{"formula": "CuNaO2", "sg": "C2/m, #12", "case": "neutral oxygen monovacancy (VO)", "xc": "r²SCAN", "vacancy-induced change in total magnetic moment [μ_B]": 0.00}
{"formula": "Hg4MnTe4Se", "sg": "I-4", "xc": "GGA-PBEsol", "formation enthalpy [eV/atom]": -0.1}
{"formula": "HfN4Ti2", "sg": "Pnma, #62", "xc": "HSE", "calculated min. direct gap [eV]": 0.72, "calculated Eg^SOC [eV]": 0.70}
{"formula": "As3LaZn3", "sg": "Pnma, #62", "xc": "r²SCAN+D4", "magnetic moment per atom [Bohr magnetons per atom]": 0.0}
{"formula": "Nb2Te", "sg": "P4/nmm, #129", "xc": "r²SCAN", "remark": "the magnetic order is undecided", "magnetic moment per atom [Bohr magnetons per atom]": 0.0}
{"formula": "AlMnY", "sg": "Imma, #74", "xc": "r²SCAN", "shear modulus [GPa]": 52, "Young's modulus (Y) [GPa]": 125}
{"formula": "ordered MgSnAs0.5P1.5", "sg": "C2, #5", "case": "tin-site cobalt (CoSn)", "xc": "r²SCAN+rVV10, against HSE06's band edges", "depth of the donor charge transition level from the CBM [eV]": 1.49, "EA − EV [eV]": 0.75, "ionisation energy of the defect's deepest level with respect to the closer band edge [eV]": 0.78}
{"formula": "AlPrZn", "sg": "C2/m, #12", "xc": "r²SCAN", "ρ [g/cm^3]": 5.76, "energy above the convex hull of competing phases [meV per atom]": -5, "N(EF) [per eV per atom]": 0.49}
{"formula": "O6ReSb", "sg": "P21/m, #11", "xc": "r²SCAN+rVV10", "formation enthalpy [eV/atom]": -1.5}
{"formula": "Pa2S6V", "sg": "C2/m, #12", "xc": "r²SCAN+rVV10", "formation enthalpy [eV/atom]": -1.7}
{"formula": "GeH2O4Sr", "sg": "Cc, #9", "xc": "HSE", "magnetic moment per atom [Bohr magnetons per atom]": 0.0}
{"formula": "B3Pd7", "sg": "P63mc, #186", "case": "fluorine interstitial defect (F_i)", "xc": "r²SCAN", "remark": "with the framework broken", "binding energy of a single interstitial F atom [eV]": 0.32}
{"formula": "Al4Co", "sg": "Cmmm, #65", "xc": "r²SCAN, from the Fermi surface", "average Drude plasma frequency [eV]": 4.68}
{"formula": "HLa15Ni20O10P20", "sg": "I4, #79", "case": "spin polarisation off", "xc": "r²SCAN", "ρ [g/cm^3]": 6.31, "cohesive energy [eV/atom]": 5.47, "N(EF) [per eV per atom]": 0.397}
{"formula": "enstatite (MgO3Si)", "measured": "shear modulus 74.9 GPa (enstatite); MgO3Si (phase not stated): Young's modulus 90 GPa (ceramic)", "xc": "r²SCAN", "shear modulus [GPa]": 79, "Young's modulus (Y) [GPa]": 191}
{"formula": "C3OZr4", "sg": "C2/m, #12", "xc": "r²SCAN", "formation enthalpy [eV/atom]": -1.5}
{"formula": "Li9BaPd3", "sg": "C2/m", "xc": "r²SCAN", "shear modulus [GPa]": 12, "Young's modulus (Y) [GPa]": 32}
{"formula": "ScTe2", "sg": "P-3m1, #164", "case": "(0001) surface plane", "xc": "r²SCAN+rVV10", "work function φ [eV]": 6.0}
{"formula": "GeHfIr", "sg": "Pnma, #62", "case": "(100) surface plane", "xc": "GGA-PBEsol", "work function φ [eV]": 3.4}
{"formula": "S4Sc2Zn thiospinel", "xc": "r²SCAN", "formation enthalpy [eV/atom]": -1.9}
{"formula": "InNTi2 MAX phase", "measured": "density 6.54 g/cm³ (hexagonal, X-ray density)", "xc": "LDA", "ρ [g/cm^3]": 6.84, "energy above the convex hull of competing phases [meV per atom]": -69, "N(EF) [per eV per atom]": 0.57}
{"formula": "Be35MoSe36", "sg": "Cm, #8", "xc": "r²SCAN", "formation enthalpy [eV/atom]": -0.8}
{"formula": "SiTa3", "sg": "P42/n, #86", "case": "(110) surface plane", "xc": "r²SCAN", "surface formation energy [J/m^2]": 2.4}
{"formula": "Ca3MnO6Zn", "sg": "R-3c, #167", "case": "(11-20) surface plane", "xc": "HSE06, as a correction to r²SCAN+rVV10", "HSE06-calculated ionization energy (IE) [eV]": 4.91, "hybrid-functional (HSE06) electron affinity at the most stable facet [eV]": 0.60}
{"formula": "ordered ZnSnSb0.5P1.5", "sg": "C2, #5", "xc": "HSE", "calculated min. direct gap [eV]": 1.06, "calculated Eg^SOC [eV]": 0.99}
{"formula": "Al16Hf15MnTi16", "sg": "P-3m1, #164", "xc": "r²SCAN", "bulk modulus B0 [GPa]": 112}
{"formula": "Hf3PdTc2", "sg": "P4/mmm, #123", "xc": "r²SCAN", "ρ [g/cm^3]": 13.25, "energy above the convex hull of competing phases [meV per atom]": -23, "cohesive energy [eV/atom]": 6.62, "N(EF) [per eV per atom]": 0.26}
{"formula": "Co3GaNb2", "sg": "P63/mmc, #194", "case": "(11-23) surface plane", "xc": "r²SCAN", "surface formation energy [J/m^2]": 2.6}
{"formula": "Cd2Ge2AsP3", "sg": "C2", "case": "interstitial Na", "xc": "the study of a defect (r²SCAN, against HSE06's band edges)", "ΔEf of the defect at midgap under optimal growth conditions for its formation [eV]": 1.30, "formation energy of the interstitial with the Fermi level at midgap, referenced to the pure element [eV]": 0.24}
{"formula": "CuC3H6S3I", "sg": "P-1, #2", "xc": "r²SCAN+rVV10", "ρ [g/cm^3]": 2.67, "energy above the convex hull of competing phases [meV per atom]": 90, "cohesive energy [eV/atom]": 3.81}
{"formula": "Ag2SiSeS2", "sg": "Imm2", "xc": "r²SCAN+rVV10", "shear modulus [GPa]": 11, "Young's modulus (Y) [GPa]": 31}
{"formula": "wolframite InTaO4", "sg": "P2/c", "case": "interstitial Ag", "xc": "r²SCAN, against HSE06's band edges", "depth of the donor charge transition level from the CBM [eV]": 1.03, "ionisation energy of the defect's deepest level with respect to the closer band edge [eV]": 1.84}